Calculated properties

gaseous acetonitrile (MeCN), C atom (bonded to 3 H and C), isolated molecule by r2SCAN+rVV10 → r(C-H) 1.09 Å, C–C bond length 1.45 Å
bare Mo(110), C atom (in C6H5CoO; bonded to H, 2 C and Co; one of 5 alike) of the adsorbed product of the step CoCp(CO)2 → Co(C5H5)(CO)* + CO*, coverage 0.89 per nm² by r2SCAN+rVV10 (remark: the product may have lower forms) → r(C-H) 1.08 Å, C–C bond length 1.42 Å, r(C-Co) 2.07 Å, vertical distance above the highest heavy atom of the adsorbate-free surface 3.9 Å
hydroxylated α-cristobalite SiO2(101) (single silanols, 4.9 OH/nm²), C atom (in C12H34HfN4; bonded to 3 H and N; C-N 1.48 Å; one of 3 alike) of reacted Hf(NEtMe)4 (turned into C12H34HfN4 (with H2 from the slab, on O)), coverage 0.61 per nm² by r2SCAN+rVV10 (remark: other products may be lower) → r(C-H) 1.09 Å, vertical distance above the highest heavy atom of the adsorbate-free surface 1.7 Å
bare (111)-oriented iridium surface, C atom (bonded to 3 H and C; one of 2 alike) of intact adsorbed AlMe2(OiPr), coverage 0.98 per nm² by r2SCAN+rVV10 (remark: partly dissociated, with a bond stretched by over 18%) → r(C-H) 1.09 Å, C–C bond length 1.51 Å, vertical distance above the highest heavy atom of the adsorbate-free surface 3.7 Å
clean TiN(100), C atom (bonded to H and 2 N; C-N 1.32 to 1.34 Å) of intact adsorbed 1,2,4-triazole, coverage 0.86 per nm² by r2SCAN+rVV10 → r(C-H) 1.08 Å, vertical distance above the highest heavy atom of the adsorbate-free surface 4.1 Å
Ru(0001), with a quarter layer of O in hcp hollows (2×2), C atom (bonded to H, O and 2 C) of intact adsorbed AlMe2(OiPr), coverage 0.99 per nm² by r2SCAN+rVV10 → r(C-H) 1.10 Å, r(C-O) 1.46 Å, C–C bond length 1.52 Å, vertical distance above the highest heavy atom of the adsorbate-free surface 1.9 Å
clean RuAl(110), C atom (in C2H5Ga; bonded to 2 H, C and Ga) of reacted GaEt3 (split into C2H5Ga (on Al and Ru) and 2 × C2H5 (on Ru)), coverage 1.00 per nm² by r2SCAN+rVV10 (remark: other products may be lower) → r(C-H) 1.09 Å, C–C bond length 1.53 Å, r(C-Ga) 1.98 Å, vertical distance above the highest heavy atom of the adsorbate-free surface 3.8 Å
HfO2(-111) (monoclinic, clean surface), C atom (bonded to 3 H and Ga; C-Ga 1.96 Å) of intact adsorbed GaMe3, coverage 0.76 per nm² by r2SCAN+rVV10 → r(C-H) 1.09 Å, vertical distance above the highest heavy atom of the adsorbate-free surface 3.0 Å
clean C54-TiSi2(001) slab, C atom (in C4H10Ga; bonded to 3 H and C; one of 2 alike) of reacted GaEt3 (split into C4H10Ga (on Si and Ti) and C2H5 (on Si and Ti)), coverage 0.64 per nm² by r2SCAN+rVV10 (remark: the thin slab distorts; the surface is metastable, as it has a lower form; other products may be lower) → r(C-H) 1.09 Å, C–C bond length 1.53 Å, vertical distance above the highest heavy atom of the adsorbate-free surface 3.6 Å
clean NiAl(110), C atom (in C2H5; bonded to 2 H and C, and to Al and 2 Ni of the surface) of reacted GaEt3 (split into C4H10Ga (on Al and Ni) and C2H5 (on Al and Ni)), coverage 1.08 per nm² by r2SCAN+rVV10 (remark: other products may be lower) → r(C-H) 1.11 Å, C–C bond length 1.55 Å, C–Al bond length to the surface 2.13 Å, minimum C–Ni bond distance to the substrate 2.35 Å, longest adsorbate–surface C–Ni bond 2.36 Å, vertical distance above the highest heavy atom of the adsorbate-free surface 1.7 Å
dimerized (100) surface of Si0.5Ge0.5 with (2×1) periodicity and one hydrogen atom adsorbed on each dimer atom, C atom (in C5H11O2; bonded to 3 H and C; one of 3 alike) of reacted tBuCOOH (turned into C5H11O2 (with H from the slab, on Si)), coverage 0.82 per nm² by r2SCAN+rVV10 (remark: one random arrangement of the alloy; other products may be lower) → r(C-H) 1.09 Å, C–C bond length 1.53 Å, vertical distance above the highest heavy atom of the adsorbate-free surface 4.7 Å
Si(100)-p(2×2) (clean, buckled dimers), C atom (in C3H9Si; bonded to 3 H and Si; one of 3 alike) of the adsorbed product of the step SiMe3Cl → SiMe3* + Cl*, coverage 0.85 per nm² by r2SCAN+rVV10 (remark: the product may have lower forms) → r(C-H) 1.09 Å, r(C-Si) 1.87 Å, vertical distance above the highest heavy atom of the adsorbate-free surface 2.8 Å
gaseous phenol, C atom (bonded to H and 2 C; the highest in binding energy of 3 such; one of 2 alike), isolated molecule by r2SCAN+rVV10 → r(C-H) 1.08 Å, C–C bond length 1.39 Å
clean β-Si3N4(0001) slab, C atom (in CH3; bonded to 3 H, and to Si of the surface; one of 3 alike) of reacted GaMe3 (split into Ga (on N) and 3 × CH3 (on Si)), coverage 0.67 per nm² by r2SCAN+rVV10 (remark: the surface is metastable, as it has a lower form; other products may be lower) → r(C-H) 1.09 Å, C–Si bond length to the surface 1.86 Å, vertical distance above the highest heavy atom of the adsorbate-free surface 1.4 Å
amorphous Al2O3 with 7.2 OH per nm², C atom (bonded to H and 2 N) of intact adsorbed imidazole, coverage 0.90 per nm² by r2SCAN+rVV10 (remark: one small patch, and a learned potential made the glass; the surface is metastable, as it has a lower form) → r(C-H) 1.08 Å, distance from C to its nearest bonded N neighbour 1.32 Å, largest bond length d(C–N) 1.35 Å, vertical distance above the highest heavy atom of the adsorbate-free surface 0.5 Å
ZrO2(-111) (monoclinic, clean surface), C atom (in C3H9Si; bonded to 3 H and Si; one of 3 alike) of reacted SiMe3(NHSiMe3) (split into C3H9Si (on O) and C3H10NSi (on Zr)), coverage 0.75 per nm² by r2SCAN+rVV10 (remark: other products may be lower) → r(C-H) 1.09 Å, r(C-Si) 1.87 Å, vertical distance above the highest heavy atom of the adsorbate-free surface 2.7 Å